{"compound": "Rh14CrMg", "space_group": "P4/mmm, tetragonal", "method": "r2SCAN", "3d orbital population per Cr atom (occupied states)": 4.8, "normalized first moment of the occupied Cr 3d projected density of states about EF [eV]": -2.20, "4d orbital population per Rh atom (occupied states)": 8.2, "normalized first moment of the occupied Rh 4d projected density of states about EF [eV]": -2.98}
{"compound": "Pt5Ni", "space_group": "P-62m, hexagonal", "method": "r2SCAN", "3d orbital population per Ni atom (occupied states)": 8.7, "normalized first moment of the occupied Ni 3d projected density of states about EF [eV]": -2.06, "5d orbital population per Pt atom (occupied states)": 9.0, "normalized first moment of the occupied Pt 5d projected density of states about EF [eV]": -3.42}
{"compound": "Cu2YLaO2S2", "space_group": "P4mm, tetragonal", "method": "r2SCAN", "5d orbital population per La atom (occupied states)": 1.3, "centre of gravity of the occupied La 5d states with respect to the top of the valence band [eV]": -4.07, "4f orbital population per La atom (occupied states)": 0.2, "centre of gravity of the occupied La 4f states with respect to the top of the valence band [eV]": -3.02, "4d orbital population per Y atom (occupied states)": 1.3, "centre of gravity of the occupied Y 4d states with respect to the top of the valence band [eV]": -4.07}
{"compound": "FeSc4Ge8", "space_group": "Pmm2, orthorhombic", "method": "r2SCAN", "4p orbital population per Ge atom (occupied states)": 2.8, "normalized first moment of the occupied Ge 4p projected density of states about EF [eV]": -3.32}
{"compound": "TiSmGe", "space_group": "I4/mmm, tetragonal", "method": "r2SCAN", "4p orbital population per Ge atom (occupied states)": 3.2, "normalized first moment of the occupied Ge 4p projected density of states about EF [eV]": -2.23}
{"compound": "albertiniite (FeSO3·3H2O)", "method": "r²SCAN+U+rVV10", "3d orbital population per Fe atom (occupied states)": 6.2, "centre of gravity of the occupied Fe 3d states with respect to the top of the valence band [eV]": -3.17, "1s orbital population per H atom (occupied states)": 0.4, "centre of gravity of the occupied H 1s states with respect to the top of the valence band [eV]": -8.81, "3p orbital population per S atom (occupied states)": 2.1, "centre of gravity of the occupied S 3p states with respect to the top of the valence band [eV]": -6.15}
{"compound": "Cs2Fe2O9P2", "space_group": "P-1, triclinic", "method": "r²SCAN+U", "2p orbital population per O atom (occupied states)": 5.1, "centre of gravity of the occupied O 2p states with respect to the top of the valence band [eV]": -2.58}
{"compound": "Sn3InSe4", "space_group": "P4/mmm, tetragonal", "method": "r²SCAN+rVV10", "5s orbital population per In atom (occupied states)": 1.5, "normalized first moment of the occupied In 5s projected density of states about EF [eV]": -4.48, "5p orbital population per In atom (occupied states)": 1.4, "5s orbital population per Sn atom (occupied states)": 1.9, "normalized first moment of the occupied Sn 5s projected density of states about EF [eV]": -6.26, "5p orbital population per Sn atom (occupied states)": 1.8}
{"compound": "In3Rh2Ca3", "space_group": "P-62m, hexagonal", "method": "r2SCAN", "4d orbital population per Rh atom (occupied states)": 8.8, "normalized first moment of the occupied Rh 4d projected density of states about EF [eV]": -1.94, "5s orbital population per In atom (occupied states)": 1.4, "normalized first moment of the occupied In 5s projected density of states about EF [eV]": -5.65, "5p orbital population per In atom (occupied states)": 2.3, "normalized first moment of the occupied In 5p projected density of states about EF [eV]": -2.27}
{"compound": "SbO(PO4)", "space_group": "C2/c", "method": "r2SCAN", "2p orbital population per O atom (occupied states)": 5.0, "centre of gravity of the occupied O 2p states with respect to the top of the valence band [eV]": -2.59}
{"compound": "ordered Mg0.25Cd0.75Te", "space_group": "Amm2, orthorhombic", "method": "r²SCAN+rVV10", "4d orbital population per Cd atom (occupied states)": 10, "centre of gravity of the occupied Cd 4d states with respect to the top of the valence band [eV]": -8.18, "5s orbital population per Te atom (occupied states)": 1.9, "centre of gravity of the occupied Te 5s states with respect to the top of the valence band [eV]": -10.62, "5p orbital population per Te atom (occupied states)": 5.1, "centre of gravity of the occupied Te 5p states with respect to the top of the valence band [eV]": -1.87}
{"compound": "InPt2Ba2", "space_group": "Immm, orthorhombic", "method": "r2SCAN", "5p orbital population per Ba atom (occupied states)": 6.0, "normalized first moment of the occupied Ba 5p projected density of states about EF [eV]": -13.81, "5d orbital population per Pt atom (occupied states)": 9.3, "normalized first moment of the occupied Pt 5d projected density of states about EF [eV]": -2.87, "5s orbital population per In atom (occupied states)": 1.5, "normalized first moment of the occupied In 5s projected density of states about EF [eV]": -5.57}
{"compound": "Mn5Cr4", "space_group": "I4/mmm, tetragonal", "method": "r2SCAN", "3d orbital population per Cr atom (occupied states)": 5.0, "normalized first moment of the occupied Cr 3d projected density of states about EF [eV]": -2.51, "3d orbital population per Mn atom (occupied states)": 5.6, "normalized first moment of the occupied Mn 3d projected density of states about EF [eV]": -3.46}
{"compound": "BiIr2Zr2As", "space_group": "Pm, monoclinic", "method": "r2SCAN", "4d orbital population per Zr atom (occupied states)": 3.0, "centre of gravity of the occupied Zr 4d states with respect to the top of the valence band [eV]": -2.27, "5d orbital population per Ir atom (occupied states)": 8.1, "centre of gravity of the occupied Ir 5d states with respect to the top of the valence band [eV]": -2.76, "6s orbital population per Bi atom (occupied states)": 1.6, "centre of gravity of the occupied Bi 6s states with respect to the top of the valence band [eV]": -11.66}
{"compound": "YCa2Te3", "space_group": "Immm, orthorhombic", "method": "r²SCAN+rVV10", "4d orbital population per Y atom (occupied states)": 2.2, "5s orbital population per Te atom (occupied states)": 1.8, "normalized first moment of the occupied Te 5s projected density of states about EF [eV]": -12.55, "5p orbital population per Te atom (occupied states)": 5.1, "normalized first moment of the occupied Te 5p projected density of states about EF [eV]": -4.15}
{"compound": "Ti2Te3", "space_group": "P-1", "method": "r²SCAN+rVV10", "3d orbital population per Ti atom (occupied states)": 2.9, "normalized first moment of the occupied Ti 3d projected density of states about EF [eV]": -2.04, "5s orbital population per Te atom (occupied states)": 1.8, "normalized first moment of the occupied Te 5s projected density of states about EF [eV]": -11.56, "5p orbital population per Te atom (occupied states)": 4.5, "normalized first moment of the occupied Te 5p projected density of states about EF [eV]": -3.22}